| formula | system | method | remark | result |
|---|---|---|---|---|
| a 5-layer stack of H-MoTe2 in AbA BcB CaC BcB CaC stacking | sites lettered from the bottom, anions in capitals | HSE06 on r2SCAN+rVV10 geometries | not checked against measurements | valence band maximum relative to the vacuum above (at Γ) -5.166 eV; share of the valence band maximum on layer 1 from the bottom 2 %; share of the valence band maximum on layer 2 from the bottom 20 %; share of the valence band maximum on layer 3 from the bottom 44 %; share of the valence band maximum on layer 4 from the bottom 28 %; share of the valence band maximum on layer 5 from the bottom 6 % |
| bilayer of GaSe-type GaInSe2 (Se-In-Ga-Se from the bottom) on SnSe2 in AbC BaaB stacking | stacking written from the bottom layer up, anion sites capitalized, lattice mismatch fully accommodated by strain | r2SCAN+rVV10 | not checked against measurements | valence band maximum relative to the vacuum above (at 0.25 of the way from Γ to K) -5.936 eV; share of the valence band maximum on layer 1 from the bottom 20 %; share of the valence band maximum on layer 2 from the bottom 80 %; conduction band minimum relative to the vacuum above (at M) -5.034 eV; share of the conduction band minimum on layer 1 from the bottom 98 %; share of the conduction band minimum on layer 2 from the bottom 2 % |